crystal & system & method & result \\
\hline
gaseous SiCl3(OiPr) & name: trichloro(isopropoxy)silane & ωB97M-V without VV10//ωB97X-D3(BJ) & dipole moment μ 2.23 D \\
Li–B pair (neutral atoms, isolated) & lowest state found, a positive value means B is the positive end of the dipole & scalar-relativistic r2SCAN & dipole moment at R = 0.05 Å -0.05 D; dipole moment at R = 0.07 Å -0.11 D; dipole moment at R = 0.1 Å -0.23 D; dipole moment at R = 0.125 Å -0.36 D; dipole moment at R = 0.15 Å -0.50 D; dipole moment at R = 0.2 Å -0.78 D \\